Computed values

Compound  Case  Method  Remark  d_min(Co–Co) [Å]  Maximum Co–Co bond length [Å]  Distance from Co to the nearest C atom of the adsorbate [Å]  max. Co-C bond length (substrate-adsorbate) [Å]
bare Co(0001)  surface Co atom (bonded to 9 Co, and to 2 C of the adsorbate; 0.2 Å above the adsorbate-free surface's top heavy atom) beside reacted EtI (split into C2H5 (on Co) and I (on Co)), coverage 1.19 per nm²  r2SCAN+rVV10  other products may be lower  2.46  2.53  2.15  2.35